Computed values

r²SCAN+rVV10 with HSE06 band edges run on CaMg2Sb2(0001)/trigonal SiO2(01-11) interface, coincidence cell 2 finished: valence band offset Ev(CaMg2Sb2) − Ev(SiO2) = 4.90 eV, conduction band offset Ec(CaMg2Sb2) − Ec(SiO2) = -1.79 eV